When a surface Al atom (bonded to 5 O, and to F of the adsorbate; 1.9 Å below the adsorbate-free surface's top heavy atom) beside intact adsorbed XeF2 on a-Al2O3 with OH coverage of 7.2 nm⁻² (at a coverage of 0.90/nm²) is calculated with HSE06 ΔSCF on r2SCAN+rVV10 geometries (remark: its lab check passed, but had no case like this; one small patch, and a learned potential made the glass; the surface is metastable, as it has a lower form; its calibration, in a metal, may not carry over; at best metastable, as a reacted form is lower), the Al 2p3/2 binding energy (referenced to the vacuum level of the adsorbate-free surface, calibrated to one measured line) is 80.06 eV.
When the gas-phase reaction RuBr3 + SiH4 → RuHBr2 + SiH3Br is calculated with CCSD(T)//PBE0-D3(BJ) (remark: not checked against measurements; the program warned about an electronic state; oxidative addition wasn't searched), the single-step enthalpy barrier at 298 K from separated reactants is -17.2 kJ mol⁻¹.
We ran r2SCAN+rVV10 on a superlattice of alternating (111) layers of perovskite SrTiO3 and BaTiO3 (alternating layers 1 and 1 cation planes thick, mechanically free) (remark: not checked against measurements) and found that its excess energy over a mechanical mixture of 0.5 perovskite SrTiO3 and 0.5 perovskite BaTiO3 is 47.8 meV per formula unit.
We ran DFT-PBEsol on polar orthorhombic (Pca21) HfO2 with Sr on 6.25% of the cation sites and compensating vacancies on 3.12% of the O sites ((001) film at +2% biaxial strain, one quasi-random Hf30Sr2O62 cell) (remark: not checked against measurements) and found that its mean static k value at fixed strain is 25.3, its static dielectric constant normal to the film at fixed strain is 26.0, its direction-averaged optical permittivity is 5.00, its long-axis (a) static dielectric constant, strain-clamped is 22.8, its static dielectric constant along b at fixed strain is 27.2 and its κ along the polar axis c (static, fixed strain) is 26.0.
We ran rev-vdW-DF2//r2SCAN+rVV10 on bis(ethylcyclopentadienyl)ruthenium adsorbed on a full inhibitor layer of 3-hexyne (bound by hexyne → C6H9* + ½ H2; 3.4 per nm²) on pristine Co(0001) (in-plane cell area 1.47 nm²) (remark: not checked against measurements) and found that its molecular ΔE_ads (negative for binding) is -0.63 eV.
We ran DFT (r2SCAN) on an In atom (bonded to 4 O and 1 H; to 5 O without the defect; 2.10 Å from the defect) at an O vacancy holding one H (charge +1; as H on metal; the missing O was bonded to 3 In; nearest metals In at 2.1 Å, In at 2.2 Å, In at 2.9 Å, In at 3.5 Å and Zn at 3.6 Å) in a-In-Zn-O (cation ratio In:Zn = 1:5) (remark: such values missed their lab check, which had only other elements; a learned potential made the glass) and found that its ¹¹⁵In C_Q is -418 MHz and its asymmetry ηQ of the quadrupole coupling tensor is 0.78.
We ran DD-PBE0 on HSE06 geometries on Ge on Si's site next to interstitial Co in diamond cubic Si [Fd-3m] (charge +1, spin 1, about C2v symmetry, nucleus: Si with 4 Si at 2.36 to 2.39 Å and 1 Co at 2.75 Å, 2.75 Å from the atom with the most spin, mean of 4 alike) and found that its N↑ − N↓ in the atom's Voronoi cell is 0.002 electrons.
When an O self-interstitial (O(i)) in InGaZnO4 (indium gallium zinc oxide) [P2/m, #10] (cation-ordered structure, total magnetic moment 1 μB for q = +1 and 0 μB for q = 0) is calculated with HISS (remark: such values missed their lab check), the vertical emission energy for radiative capture of an electron by the defect in charge state +1 is 1.17 eV and the E_opt (vertical), hole photoionization to the valence band from charge +1 is 2.88 eV.
We ran B3LYP-D4/C-PCM on TS1 for Zr–O cleavage by HF in the ZrO2 cluster model ZrF3-OZr(OH)3 in aqueous solution (3 further explicit waters, etchant at 1 mol/L, a path on which the metal first binds the new group; at this point: Zr-F forms and H transfer) and found that its zirconium–oxygen separation along the bond to the leaving group is 2.166 Å, its magnitude of the imaginary wavenumber is 87 cm⁻¹, its length of the forming Zr–F bond is 3.200 Å and its angle between the forming bond and the leaving-group bond is 92 °.
When W self-diffusion along the Σ3 (111)[1-10] symmetric tilt grain boundary in bcc W is calculated with DFT-PBEsol (remark: the same calculation in r2SCAN missed its lab check), the activation energy for W vacancy migration along [1-10] is 0.51 eV, the activation energy for W vacancy migration along [11-2] is 0.51 eV, the self-interstitial migration barrier along [1-10] (W) is 1.67 eV and the self-interstitial migration barrier along [11-2] (W) is 1.67 eV.
We ran PBE0-D3(BJ)//ωB97X-D3(BJ) on the gas-phase dissociative electron attachment e⁻ + IrCl2Br2 → IrCl2Br + Br⁻ (remark: not checked against measurements; a ground state's spin is unsure) and found that its thermodynamic threshold energy at 0 K is -1.45 eV.
When the complex formed by a N interstitial defect and a N substitutional on C (N(i)–N(C)) in 4H-carborundum (polytype 4H, total charge Q = 0, local symmetry Cs) is calculated with HSE06 at r2SCAN's lattice, the length of the defect's N-N bond is 1.396 Å.
When the reaction Si-F + HF → Si-F + HF of one molecule with one Si-F bond in fluorinated silicate glass (SiOF) containing 7 at.% F (Si36F8O68 cell) (at one 1.58 Å bond picked for a low transition state, with the attacked Si bonded to F at 1.58, O at 1.60, O at 1.61 and O at 1.61 Å, and the leaving F to Si at 1.58 Å, the 2nd of 2 such) is calculated with PBE0-D3(BJ) on r2SCAN+rVV10 geometries (remark: barely checked against measurements; the glass is a bond-switching model; probably about 0.2 eV too low, to judge by coupled cluster on molecules), the energy of the transition state with respect to the separated reactants (free molecule and glass) is 1.23 eV and the ETS − E(lowest state of the molecule beside the bond) is 1.58 eV.
We ran DFT (r2SCAN) on an O atom (bonded to 1 Ga and 3 Zn; 3.97 Å from the defect) at an O vacancy (charge 0; the missing O was bonded to 2 Ga and 1 Zn; nearest metals Ga at 1.5 Å, Ga at 1.8 Å, Zn at 2.7 Å, Ga at 3.4 Å and Zn at 3.5 Å) in amorphous In-Ga-Zn oxide (In:Ga:Zn = 1:3:2) (remark: not checked against measurements; a learned potential made the glass; with the core hole its sign may differ) and found that its initial-state O 1s binding energy relative to the average for oxygen in the defect-free film is 0.06 eV and its O 1s binding energy shift in the initial-state approximation, relative to the same atom without the defect is 0.10 eV.
We ran DD-RSH-CAM on a Sb substitutional on Dy (Sb(Dy)) in cubic dysprosium sesquioxide (at the 8a Wyckoff position with 6 O nearest neighbours, average distance 2.28 Å) (remark: the host's gap may be too wide; 4f levels left out) and found that its trap level Et − Ev (2+/0) is 4.39 eV, its trap depth Ec − Et (2+/0) is 2.35 eV, its trap level Et − Ev (0/2-) is 5.67 eV and its trap depth Ec − Et (0/2-) is 1.07 eV.
We ran ωB97X-D3(BJ) on gaseous WO(OMe)2 (name: dimethoxooxotungsten) and found that its shortest W–O bond length (central atom to ligand) is 1.688 Å, its center-to-ligand d_max(W–O) is 1.841 Å, its min ∠O-W-O is 117 ° and its maximum O–W–O valence angle is 126 °.
We ran CCSD(T)//ωB97X-D3(BJ) on the ionizing collision of an electron with a free AsHI molecule producing AsH + I⁺ + 2e (remark: not checked against measurements) and found that its thermodynamic threshold energy at 0 K is 12.20 eV.
We ran ωB97X-D3(BJ) on gaseous Zn(nPr)⁻ (singlet, anion of: propylzinc) and found that its distance from central Zn to ligand C is 2.162 Å.
We ran B2GP-PLYP-D3(BJ)//ωB97X-D3(BJ) on gaseous NiS (name: nickel monosulfide) (remark: not checked against measurements; the double hybrid and the other functionals disagree; a ground state's spin is unsure; spin-contaminated; an electronic state is unsure; not a one-electron transition, so may not be a spectrum's first strong band) and found that its vertical detachment energy of the anion is 1.03 eV.
When 3C-SiC (F-43m) with Ga on 6.25% of the Si sites (3.0×10²¹ cm⁻³) (periodic array of neutral dopants, at the undoped r2SCAN lattice, no spin-orbit coupling) is calculated with DFT (r2SCAN) (remark: not checked against measurements), the ΔEV on doping (host-core aligned) is 0.192 eV, the valence-band-edge spectral weight after doping is 87 %, the proportion of the VBM wavefunction residing on Ga is 6.1 %, the shift of the conduction band minimum on doping, referenced to the host atomic cores is 0.203 eV, the conduction-band-edge spectral weight after doping is 97 % and the Ga character of the CBM is 4.4 %.
We ran r2SCAN ΔSCF on r2SCAN+rVV10 geometries on a C atom (in C8H10O2Ru; bonded to 2 H, C and Ru; one of 2 alike) of the adsorbed product of the step Ru(dmbd)(CO)3 → Ru(dmbd)(CO)2* + CO* (dmbd = 2,3-dimethylbutadiene) on bare TiN(100) (coverage 0.86 per nm²) (remark: not checked against measurements; the product may have lower forms; the hole is probably overscreened in this small cell; a charge-transfer final state, so the main line may lie higher) and found that its core-level C 1s binding-energy shift (relative to C bonded to 2 H, C and Ru in gaseous Ru(dmbd)(CO)3, after adding the adsorbate-free surface's work function) is -3.17 eV and its final-state (screening) part of the C 1s shift (relative to C bonded to 2 H, C and Ru in gaseous Ru(dmbd)(CO)3, after adding the adsorbate-free surface's work function) is -1.83 eV.
We ran DFT (LDA) on wurtzite Al0.83Sc0.17N alloyed with Y at 8.33% of the cation sites (σ = 0, Al36Sc8Y4N48 SQS (one configuration), lowest path found for P reversal of 48 f.u., no constraint on the path) (remark: not checked against measurements) and found that its energy barrier to polarisation reversal, ΔEb is 64.2 meV per formula unit.
We ran r2SCAN+rVV10 on a 5-atom Mn cluster on bare cubic TaN(100), distorted (lowest form found, unreacted with the surface) (remark: this method missed its lab check; rests on an intact structure that is metastable against reacting with the surface; the slab's magnetism may be an artefact; a soft, vacancy-free slab, unlike the real crystal) and found that its binding energy per atom relative to isolated adatoms (positive = bound) is 0.68 eV, its adatom detachment energy (one atom, final state an isolated adatom) is 0.99 eV and its E_3 + E_2 − EN (adsorbed clusters, N the total number of atoms) is 0.70 eV.
We ran TASK on r2SCAN+rVV10 geometries on P-substituted 2H-WSe2 (P63/mmc, 6.25% of the Se sublattice, 2.0×10²¹ dopants/cm³) (layered bulk, periodic dopants (q = 0), undoped r2SCAN+rVV10 cell, w/o SOC) (remark: not checked against measurements) and found that its doping-induced shift of the lowest VBM-derived level is -0.623 eV, its spectral weight in the lowest-energy level arising from valence band edge splitting is 22 %, its change in energy with doping of the next-to-lowest level arising from valence band edge splitting is 0.382 eV and its spectral weight w of the second-lowest-lying state split from the VB edge is 76 %.
When the gas-phase ion-pair formation e⁻ + RuEt → Ru⁻ + C2H5⁺ + e⁻ is calculated with CCSD(T)//ωB97X-D3(BJ) (remark: not checked against measurements; a species has a lower, rearranged form; an atom's spin-orbit lowering may be too small), the thermodynamic threshold energy at 0 K is 9.17 eV.
We ran a mean-field microkinetic model on optB88-vdW//rev-vdW-DF2 (worse than guessing on published processes) on thermal AB-cycle ALD of NiSi (A = NiCl2, B = SiH2Cl2) on Ni/Si-terminated NiSi(111) (doses: 10 Pa for 2 s then 100 Pa for 10 s, with 5 s purges) (remark: this model missed its lab check; growth from the precursor alone may be false; unlimited, CVD-like growth from an endless supply of gas, off the film's composition, with solid NiCl2 favoured; not yet steady) and found that its net growth per cycle of nickel at a deposition temperature of 200 °C is 0.26 atoms/nm² and its net growth per cycle of silicon at a deposition temperature of 200 °C is 0.00 atoms/nm².
When aluminum-doped 4H-SiC (P6_3mc) containing 3.0×10²¹ cm⁻³ of substitutional Al_Si (6.25% of that sublattice) (ordered neutral h-site dopants, 4 C neighbors, undoped-host lattice (r2SCAN), site sym. 3m, w/o SOC) is calculated with TASK on r2SCAN geometries (remark: not checked against measurements; another form is close in energy, and other methods may prefer it), the number of mobile holes per impurity atom is 1.
We ran HSE06 on r2SCAN geometries on an O vacancy (charge +1; the missing O was bonded to 2 Ga and 1 Zn; nearest metals Ga at 1.7 Å, Ga at 1.9 Å, Zn at 2.6 Å, Zn at 2.8 Å and Ga at 3.3 Å) in a-Ga-Zn-O (cation ratio Ga:Zn = 1:1) (remark: not checked against measurements; a learned potential made the glass; it may ionize in a larger cell; this form is never the stable one in HSE06) and found that its root-mean-square width of the entire electron spin resonance spectrum arising from indium, gallium and hydrogen hyperfine interactions is 59.5 mT, its residual In, Ga and H hyperfine-induced ESR width without the dominant nucleus (SD of the full spectrum about its centre) is 9.7 mT and its normalized participation ratio of the spin density (~160-atom cell) is 0.043.
When the reaction N(surface) + 3 HBr(g) → 3 Br(surface) + NH3(g) on initially bare AlN(10-10), after replacing 3.2 N per nm² by 3 Br each (0.93 nm² cell) is calculated with rev-vdW-DF2//r2SCAN+rVV10 (remark: not checked against measurements; a rebuilt layer, which a real surface needn't reach), the average reaction energy from zero to this coverage is -3.56 eV and the average reaction energy from 2.2 per nm² to this coverage is -1.70 eV.
We ran ωB97M-V//ωB97X-D3(BJ) on the gas-phase dissociative ionization e⁻ + NHSiMe3 → SiMe3⁺ + NH + 2 e⁻ (parent molecule: trimethylsilylaminyl radical) (remark: not checked against measurements) and found that its thermodynamic threshold energy at 0 K is 10.06 eV.
When an oxygen divacancy (V(O)–V(O)) in monoclinic zirconium(IV) oxide [P2_1/c, #14] (charge +1, spin 1/2, on the O site with 4 Zr at a mean 2.21 Å and the O site with 3 Zr at a mean 2.09 Å, about C1 symmetry, nucleus: Zr with 7 O at 2.05 to 2.28 Å, 6.3 Å from the atom with the most spin) is calculated with hybrid DFT (HSE06) (remark: hardly checked against measurements for such a metal; the orbital term is left out, and may be large; the isotropic part lacks core polarization), the ⁹¹Zr dipolar hyperfine term T (A∥ = a_iso + 2T) is -0.52 MHz.
We ran ωB97X-D3(BJ) on gaseous SnMe3(NCO)⁻ (doublet, anion of: (isocyanato)trimethyltin) and found that its max. Hirshfeld spin population per Me ligand is 0.20 and its Hirshfeld spin population on the isocyanato ligand is 0.15.